Computed values

We ran r²SCAN+rVV10 on the reaction O-Si(OEt)3* + NH2 → O-Si(OEt)2(OCHMe)* + NH3 (hydrogen abstraction by a radical; following O-H* + Si(OEt)4 → O-Si(OEt)3* + EtOH; the grafted Si is bonded to one O of the surface) on α-cristobalite SiO$_2$(101) with a single-silanol surface concentration of 4.9 × 10¹⁴ cm⁻² (1.63 nm² cell) (remark: charges from the smooth valence density) and found that its q$_{Bader}$(reacting C) at the TS is 0.42 e, its q$_{Bader}$(reacting H) at the TS is 0.22 e and its q$_{Bader}$(reacting N) at the TS is -0.98 e.